First-principles data

Formula & Method & Remark & Energy change on adsorbing a free atom at the step's foot (negative if bound) [eV] \\
\hline
one adsorbed chromium atom at a step with a triangular microfacet (B type) on the (111) surface of platinum & RPBE & the same calculation in r2SCAN+rVV10 missed its lab check on metal adatoms; the program warned about an electronic state & -3.632 \\
a single Mg adatom at a close-packed step of Ni(100) & RPBE & the same calculation in r2SCAN+rVV10 missed its lab check on metal adatoms & -2.402 \\